Simulation summary

tetragonal NbCrN [P4/nmm, No. 129], -0.5% uniaxial strain along [110] by rMS-RPBEl → calculated band gap 0.0 eV
L12 VRh3, +1.6% biaxial strain in the (111) plane by PBEsol+DMFT → calculated band gap 0.0 eV